DFT results

Q: What does HSE give for a Ge dangling bond (backed by three Ge) near the interface of nitrided GeO2 on Ge(001) (0.9 Å into the Ge from interface 1) (remark: one site in one model; this method failed its lab check on Si and SiC)?
A: The thermodynamic transition level ε(0/-1) relative to the Ge valence band maximum is 0.01 eV.

Q: What does HSE give for Ge dangling bond with two Ge and one O back bonds near the Ge(001)/Al$_2$O$_3$ interface (top interface Al$_2$O$_3$/Ge(001), no. 1, 0.8 Å on the Ge side) (remark: one site in one model; one charge is only metastable; this method failed its lab check on Si and SiC)?
A: The thermodynamic transition level ε(+1/0) relative to the Ge valence band maximum is -0.36 eV.